## rock-salt stannous telluride (Fm-3m)
PBEsol results
shear elastic modulus: 30.3 GPa
modulus of elasticity in tension: 75 GPa
measured: shear modulus 19.7 GPa (ultrasonic pulse echo), Young's modulus 51.2 GPa (ultrasonic pulse echo)

## CuMn₂S₄ (Fd-3m)
r2SCAN results
shear elastic modulus: 32 GPa
modulus of elasticity in tension: 85 GPa

## Sr₂ZnSn₃ (P6₃/mmc)
r2SCAN results
shear elastic modulus: 28 GPa
modulus of elasticity in tension: 68 GPa

## Co₂Sn₃S₃ (R-3)
r2SCAN results
shear elastic modulus: 68 GPa
modulus of elasticity in tension: 167 GPa

## chalcopyrite BeSnAs₂
r2SCAN results
shear elastic modulus: 47 GPa
modulus of elasticity in tension: 114 GPa

## Ba2NF (R-3m)
r2SCAN results
shear elastic modulus: 25 GPa
modulus of elasticity in tension: 65 GPa

## ZnHfO₃ (R-3c)
r2SCAN results
shear elastic modulus: 90 GPa
modulus of elasticity in tension: 234 GPa

## LiCaAs (Pnma)
r2SCAN results
shear elastic modulus: 37 GPa
modulus of elasticity in tension: 87 GPa

## LiFe3Ni12 (P4/mmm)
r2SCAN results
shear elastic modulus: 97 GPa
modulus of elasticity in tension: 249 GPa

## Mo₂Fe₃Si (P6₃/mmc)
r2SCAN results
shear elastic modulus: 123 GPa
modulus of elasticity in tension: 311 GPa

## calcium hafnium sulfide (Pnma)
r2SCAN results
shear elastic modulus: 45 GPa
modulus of elasticity in tension: 113 GPa

## NiPd (R-3m)
r2SCAN results
shear elastic modulus: 80 GPa
modulus of elasticity in tension: 210 GPa

## L12 UIn₃
r2SCAN results
shear elastic modulus: 44 GPa
modulus of elasticity in tension: 108 GPa

## Ca₄NiCo₃Si₈O₂₄ (P1)
r2SCAN results
shear elastic modulus: 65 GPa
modulus of elasticity in tension: 165 GPa

## V3WMo (C2/m)
r2SCAN results
shear elastic modulus: 45 GPa
modulus of elasticity in tension: 128 GPa

## AgAlO2 (P63/mmc)
r2SCAN results
shear elastic modulus: 64 GPa
modulus of elasticity in tension: 171 GPa